First-principles data

HfCoGe in Pnma, (001) surface, 7.1 Å film
functional: r2SCAN
mean distance to the nearest neighbour: 2.418 Å
distance between the film's outermost nuclei: 5.819 Å
shortest distance between two atoms: 2.341 Å

ScSnSr(100) surface in P4/nmm, 9.5-Å-thick slab
functional: r2SCAN
mean distance to the nearest neighbour: 3.075 Å
distance between the film's outermost nuclei: 7.149 Å
shortest distance between two atoms: 2.869 Å

Cl6LiTiTl2, (10-10) surface slab, slab thickness of about 12 Å, indexed in the ordered cell, Cl atoms nearest the surface replaced with I
functional: PBEsol
mean distance to the nearest neighbour: 2.593 Å
height between the outermost atoms: 10.78 Å
distance from a replaced site to the nearest atom of the rest of the film: 2.780 Å

Ti3W2Zn(110) surface in P4/mmm, 4.5-Å-thick slab
functional: r2SCAN
mean distance to the nearest neighbour: 2.560 Å
distance between the film's outermost nuclei: 2.253 Å
shortest distance between two atoms: 2.520 Å

IrPt(10-11) surface in R-3m, 4.7-Å-thick slab
functional: r2SCAN
mean distance to the nearest neighbour: 2.610 Å
distance between the film's outermost nuclei: 3.741 Å
shortest distance between two atoms: 2.576 Å

HfS6Zr2 in P-31m, isolated sheet, thickness 1 layer
functional: HSE06+D3
mean distance to the nearest neighbour: 2.541 Å
height between the outermost atoms: 2.874 Å
lattice constant a: 6.324 Å

CrISe in Pmmn, isolated sheet, 3-layer stack
functional: r2SCAN+rVV10
mean distance to the nearest neighbour: 2.592 Å
height between the outermost atoms: 23.42 Å
mean spacing of the layers: 8.697 Å

AgBaCrTe3(010) surface in P2_1/m, 8.5-Å-thick slab
functional: PBEsol
mean distance to the nearest neighbour: 2.765 Å
distance between the film's outermost nuclei: 7.088 Å
shortest distance between two atoms: 2.542 Å

PdAuSnBi in P3m1, (11-20) surface, 8.6 Å film
functional: r2SCAN
mean distance to the nearest neighbour: 2.740 Å
distance between the film's outermost nuclei: 6.685 Å
shortest distance between two atoms: 2.658 Å

KScSe2, (11-20) surface slab, slab thickness of about 14 Å, indexed in the ordered cell, K atoms nearest the surface replaced with Cs
functional: PBEsol
mean distance to the nearest neighbour: 2.771 Å
height between the outermost atoms: 13.86 Å
distance from a replaced site to the nearest atom of the rest of the film: 3.399 Å

Y3IrAg2 in P-3m1, (10-10) surface, 4.3 Å film
functional: r2SCAN
mean distance to the nearest neighbour: 2.951 Å
distance between the film's outermost nuclei: 2.861 Å
shortest distance between two atoms: 2.919 Å

AlZnZr2(010) surface in Amm2, 8.4-Å-thick slab
functional: r2SCAN
mean distance to the nearest neighbour: 2.686 Å
distance between the film's outermost nuclei: 6.518 Å
shortest distance between two atoms: 2.548 Å

MgPd2As, (001) film, about 8 Å thick (on the ordered crystal's own axes), with In for the outermost Mg
functional: PBEsol
mean distance to the nearest neighbour: 2.535 Å
height between the outermost atoms: 7.364 Å
distance from a replaced site to the nearest atom of the rest of the film: 2.758 Å

SnHgS2 in R-3m, (11-20) surface, 3.6 Å film
functional: r2SCAN
mean distance to the nearest neighbour: 2.654 Å
distance between the film's outermost nuclei: 2.581 Å
shortest distance between two atoms: 2.411 Å

Au3Sn2Sr(110) surface in C2/m, 9.2-Å-thick slab
functional: r2SCAN
mean distance to the nearest neighbour: 2.812 Å
distance between the film's outermost nuclei: 8.231 Å
shortest distance between two atoms: 2.671 Å

CHf2N4(11-20) surface in P-3m1, 7.0-Å-thick slab
functional: HSE06
mean distance to the nearest neighbour: 1.687 Å
distance between the film's outermost nuclei: 5.864 Å
shortest distance between two atoms: 1.221 Å